Simulation summary

crystal & space group & functional & result \\
\hline
MgCuAgIn & F-43m, #216 & r²SCAN & bulk elastic modulus 86 GPa \\
BaZnAm2S5 & I4/mcm, #140 & r²SCAN & cell volume per atom 23.0 Å³ per atom \\
CaFe2C2 & Fddd, #70 & r²SCAN & enthalpy of formation -0.02 eV atom⁻¹ \\
CuMnAu2O6 & C2/c & r²SCAN+U & average Bader volume per Cu atom 9.8 Å^3; average Bader volume per Mn atom 7.2 Å^3; average Bader volume per Au atom 15.9 Å^3; average Bader volume per O atom 11.1 Å^3 \\
hexagonal ZIS & P6_3mc, #186 & r²SCAN+rVV10 & ⟨q_Bader⟩(Zn) 0.96 e; ⟨q_Bader⟩(In) 1.38 e; ⟨q_Bader⟩(S) -0.93 e \\
Mg2Ag2Ga3 & C2/m, #12 & r²SCAN & imaginary part of the interband dielectric function at 0.5 eV 68; imaginary part of the interband dielectric function at 0.75 eV 57; imaginary part of the interband dielectric function at 1 eV 47; imaginary part of the interband dielectric function at 1.25 eV 33; imaginary part of the interband dielectric function at 1.5 eV 32; imaginary part of the interband dielectric function at 2 eV 25 \\
La3MnO6 & Cmc2_1, #36 & r²SCAN+U & magnetization M 0.40 μ_B/atom \\
Sn(IO3)4 (tin(IV) iodate) & P-1, #2 & r²SCAN+rVV10 & principal EFG component Vzz at the Sn site -5.68 ×10²¹ V/m²; Sn-site field-gradient asymmetry parameter 0.35 \\
Rb2CeCrO4 & P-3m1, #164 & r²SCAN+U & enthalpy of formation -2.31 eV atom⁻¹ \\
FrLuPo2 & R-3m, #166 & r²SCAN shifted to the HSE06 gap+SOC & computed onset–gap separation (E_onset − E_gap) 0.38 eV; threshold energy for direct absorption of 10 per micrometer 1.91 eV; optical absorption coefficient for vertical transitions at a wavelength of 589 nm 24 per μm; ideal solar cell efficiency η (thickness L = 0.5 μm, direct absorption) 19.3 % \\
La6Mg23Se & Fm-3m & r²SCAN & real part of the dielectric constant at a wavelength of 633 nm -14; ε″(633 nm) 19 \\
Mg6AlO8 & Fm-3m, #225 & r²SCAN & PDOS(EF) of aluminum 3p orbitals per eV per atom of Al 0.013; PDOS(EF) of oxygen 2p orbitals per eV per atom of O 0.72 \\